Computed values

We ran HSE06 hybrid DFT on a (001) slab of monoclinic Mg2La8In (space group C2/m) (slab thickness = 15.2 Å) and found that its WF is 3.0 eV.
When Bi substituting for Cu in stannite Cu2HgGeS4 (space group I-42m) (1 in 8) is calculated with DFT-LDA (remark: doubtful: it includes the strain energy of another functional's geometry), the substitution energy is 2.9 eV.
We ran HSE06 hybrid DFT on a (010) slab of orthorhombic HfZr3N2 (space group Amm2) (slab thickness = 7.6 Å) (remark: doubtful: it includes the strain energy of another functional's geometry) and found that its surface formation energy is 2.2 J m⁻².
We ran HSE06 hybrid DFT on the (10-10) surface of Fe3Al2Si (space group P63/mmc) (4.1 Å film) and found that its calculated band gap is 0.0 eV.
When a (11-20) slab of rhombohedral HgMgTe2 (space group R3m) (slab thickness = 6.9 Å) is calculated with HSE06@PBE, the ionization energy is 5.7 eV.
When a neutral vacancy on the Ni sublattice (VNi) (site 2 of 3) in tetragonal Ca2Ni3P4 (space group P-4m2) (periodic cell with 36 atoms) is calculated with DFT (PBEsol), the density of states within about 0.4 eV of the Fermi energy is 0.481 states/eV per atom.
When Ag substituting for Nb (AgNb) in hexagonal Nb3S4 (space group P6_3/m) (substitution level 1/12) is calculated with r²SCAN+rVV10, the density of states within about 0.4 eV of the Fermi energy is 0.371 states/eV per atom.
We ran DFT (PBEsol) on tetragonal CaTi2In4 (space group I4/mmm) and found that its formation enthalpy is -0.3 eV/atom.
We ran DFT (PBEsol) on a (100) slab of orthorhombic UPtGe (space group Imm2) (slab thickness = 4.3 Å) and found that its surface formation energy is 1.6 J m⁻².
We ran HSE06 hybrid DFT on orthorhombic KLi2Sb (space group Pmmn) and found that its direction-averaged hole mass mh (harmonic mean) is 0.365 m_e.
We ran r²SCAN+D3(BJ) on a (010) slab of monoclinic Mg6InGa5 (space group C2/m) (slab thickness = 19.3 Å) and found that its WF is 3.8 eV.
We ran GAM on Ta substituting for Zr (TaZr) in tetragonal ZrWO4 (space group I4_1/amd) (substitution level 1/4) and found that its density of states within about 0.4 eV of the Fermi energy is 0.863 states/eV per atom.
When a (100) slab of tetragonal KFeAs (space group P4/nmm) (slab thickness = 9.6 Å) is calculated with SCAN+rVV10 (remark: doubtful: it includes the strain energy of another functional's geometry), the surface formation energy is 0.4 J m⁻².
We ran HSE06 hybrid DFT on a (11-20) slab of trigonal SrCu2Se2 (space group P-3m1) (slab thickness = 8.2 Å) and found that its ionization energy is 4.3 eV.
We ran HSE06 hybrid DFT on In substituting for vanadium (In_V) (site 1 of 3) in orthorhombic HfV3O8 (space group Pmmm) (substitution level 1/9) and found that its density of states within about 0.4 eV of the Fermi energy is 0.032 states/eV per atom, its spin polarisation in the vicinity of the Fermi level is 100 %, its total spin moment per cell is 7 μB and its largest atomic spin magnetic moment is 0.959 μB.
We ran MS-PBEl on N substituting for O (N_O) (3-fold site) in trigonal BaHfV2O8 (space group P-3m1) (x_N = 12.5%) and found that its total spin moment per cell is 1 μB and its largest atomic spin magnetic moment is 0.542 μB.